DFT results

1. amorphous oxide with a metal composition of In:Ga:Zn = 2:1:3, O atom (bonded to 1 In, 1 Ga and 2 Zn at 1.89 to 2.31 Å), defect-free, quenched sample 7: r²SCAN (remark: such values missed their lab check; a learned potential made the glass) ¹⁷O quadrupolar coupling constant C_Q -2.02 MHz, electric field gradient asymmetry parameter 0.64
2. diamond cubic elemental silicon [Fd-3m, no. 227], Au_{Si}-Cr_{i}, charge -1, spin 2, about Cs symmetry, nucleus: Si with 4 Si at 2.32 to 2.44 Å and 1 Cr at 2.49 Å, 2.49 Å from the atom with the most spin, mean of 2 alike: DD-PBE0 on HSE06 geometries (remark: sensitive to the k-mesh) spin density integrated over the atom's Voronoi cell 0.113 electrons
3. rhombohedral barium metatitanate [R3m, no. 160], Si_{O}: r²SCAN (remark: this charge state isn't settled) r_min(Si–Ti), charge state q = -2 2.24 Å, Si displacement from the ideal lattice site, charge state -2 0.06 Å
4. Mo3Al [Pm-3n], Cr3Si-type structure, in shear on (001) along [110], other stresses relaxed: GGA-PBEsol shear stress based on instantaneous area at a shear strain γ of 1.4% 1.56 GPa, shear stress based on instantaneous area at a shear strain γ of 3.5% 3.89 GPa, shear stress based on instantaneous area at a shear strain γ of 7% 7.66 GPa, shear stress based on instantaneous area at a shear strain γ of 10.5% 11.2 GPa, shear stress based on instantaneous area at a shear strain γ of 14% 14.5 GPa, shear stress based on instantaneous area at a shear strain γ of 17.5% 17.3 GPa
5. P42/nmc tetragonal HfO2 containing 3.12% barium and 3.12% tungsten on the metal sites, stress-free, one quasi-random Hf30BaWO64 cell: r2SCAN+rVV10 (remark: the tetragonal cell is distorted, and is tetragonal only on average) cell volume normalized per cation site 33.69 Å³
6. a shorted capacitor of wurtzite Ga0.67Sc0.33N (0001) between N-ended ZrN(111) electrodes, 8 cation planes thick, ordered alloy with zigzag chains of the rarer cation, rock-salt ZrN strained to fit the film, abrupt single-domain model, planes counted from the interface that the polarization points away from: r2SCAN+rVV10 (remark: not checked against measurements; an electrode reconstructed) local cation–anion polar displacement normal to the interface at cation plane 7 0.53 Å, local cation–anion polar displacement normal to the interface at cation plane 8 0.54 Å
7. C substituting for O together with added H near the amorphous SiO2/amorphous InGaZnO4 interface (structural model 2), 3.4 Å into the amorphous InGaZnO4 from interface 2: HISS (remark: one site in one model; the glass itself may hold the carrier; the passivant doesn't stay bonded at the defect; includes a wider rearrangement of the stack; an unsure charge correction; the same calculation in HSE06 missed its lab check) (+7/-1) charge transition level above the a-InGaZnO4 VBM 2.99 eV
8. Ruddlesden–Popper (RP) compound Sr4Zr3O10, (001) film at -2% biaxial strain, space group P21/c, the ideal Ruddlesden-Popper cell's axes a ≤ b: r2SCAN+rVV10 (remark: this method missed its lab check; the Ruddlesden-Popper cell can't hold tilts that may lower it; r2SCAN+rVV10 missed a lab check of how strain shifts anatase's soft mode) soft-mode frequency (E ∥ a) 96 cm^-1, b-axis soft-mode frequency 96 cm^-1, frequency of the soft mode polarized along c 178 cm^-1, fraction of the a-axis ionic permittivity due to the soft mode 0.11, soft-mode share of the b-axis lattice permittivity 0.11, soft-mode dielectric strength normalised to the sum over all polar phonons (E ∥ c) 0.14